First-principles data

Crystal & Symmetry & Method & Remark & Total magnetic moment per atom [μB per atom] \\
\hline
K3Th2Cl9 & P63/mmc & r²SCAN+rVV10 & - & 0.00 \\
Mn₂SnV₅ & No. 139 & r2SCAN & - & 0.07 \\
B₂O₇Sr₂Zn₂ & No. 149 & r²SCAN+rVV10 & - & 0.00 \\
AgBiCa & No. 194 & r²SCAN+rVV10 & - & 0.00 \\
Si₂O₃(OH)₂·2H₂O & No. 9 & r²SCAN+rVV10 & - & 0.00 \\
O₆Pb₂ReTi & No. 12 & r2SCAN & - & 0.00 \\
HNaS & No. 44 & r2SCAN & - & 0.00 \\
MgO₆OsPb₂ & No. 87 & r2SCAN & the magnetic order is undecided & 0.00 \\
As₆LaSr₇ & No. 146 & PBE & - & 0.00 \\
PRbS₃ & No. 19 & HSEsol & - & 0.00 \\
half-Heusler RuSbV & No. 216 & r²SCAN+rVV10 & - & 0.00 \\
Gd₂IMn₂ & No. 194 & r²SCAN+rVV10 & - & 0.00 \\
Li₂O₂Pb & No. 31 & r2SCAN & - & 0.00 \\
LiRhSe2 & P-3m1 & r²SCAN+rVV10 & - & 0.00 \\
O₄TiZr & No. 119 & PBE & - & 0.00 \\
Co₂Se₃Te & No. 4 & r2SCAN & - & 0.33 \\